Computed values

## (2×1)-reconstructed Si(100) surface with each dimer atom capped by a single H, band of the antisymmetric deformation of CH3 bonded to C (2 modes per cell) at the reacting site after the step Si-H* + Si(nPr)(OMe)3 → Si-Si(nPr)(OMe)2* + MeOH, simulation cell of 1.2 nm²
r2SCAN+rVV10 results
remark: not checked against measurements; this method's intensities are noisy on Si and Ge, and weak ones by twofold or more; the product may have lower forms
infrared intensity (per cell, field normal to the surface): 4.4 km/mol

## α-cristobalite SiO2(101) surface with 4.9 single silanol groups per nm², band of the O-H stretch of OH bonded to Hf (the 2nd highest in wavenumber of 3 such; one mode per cell) at the reacting site before the step Hf-O-H* + SiH3(NiPr2) → Hf-O-SiH3* + HNiPr2 (earlier: HfCl4 binds at O-H and loses Cl as HCl, then H2O replaces the grafted group's Cl with OH, releasing HCl (three times)), simulation cell of 1.6 nm²
DFT (PBEsol) results
remark: not checked against measurements; rough, from few k-points
infrared intensity (per cell, summed over both in-plane directions): 140 km/mol